- Hg₂BaRb₂S₄ (space group C2/m, #12): r²SCAN+rVV10 splitting of the top two valence bands 0.00 eV
- Ga₂RhSr₂ (space group C2/m, #12): r2SCAN meta-GGA mean atomic volume 25.7 A^3/atom
- BiAu₂Ca (space group Fm3̄m, #225): r2SCAN meta-GGA computed E_gap 0.00 eV
- Tl₃I₂Br (space group Immm, #71): r²SCAN+rVV10 C11 29.8 GPa, C12 4.8 GPa, C13 25.2 GPa, C22 48.0 GPa, C23 4.1 GPa, C33 28.7 GPa
- Cu₄AgF₇ (space group Imm2, #44): r2SCAN meta-GGA mean atomic volume 12.5 A^3/atom
- Ti₂ZrSb (space group Cmcm, #63): r2SCAN meta-GGA density of states at the Fermi energy 0.51 per eV per atom
- Au₄Ag₄Mg (space group I4/mmm, #139): r2SCAN meta-GGA shear modulus μ 28.3 GPa, modulus of elasticity 78.7 GPa, Poisson's ratio 0.39, volumetric mass density 13.2 g cm⁻³, incompressibility K 117 GPa, elastic anisotropy index Aᵁ 0.95
- Ti3Ir2Cu (space group Cmmm): r2SCAN meta-GGA ε′(633 nm) 0.41, imaginary part of the dielectric function at 633 nm 21